Simulation summary

Task: estimate the PET-OMat-S (machine-learned potential) result for a substitutional Ag impurity at the Pt site (Ag_Pt) in Y2Pt2Sn (No. 127) (1-in-12 replacement).
Answer: energy of substitution 1.4 eV